{"formula": "strontium yttrium oxide (SrY2O4)", "sg": "No. 63", "xc": "DFT (r2SCAN)", "electron band mass [m_e]": 0.72}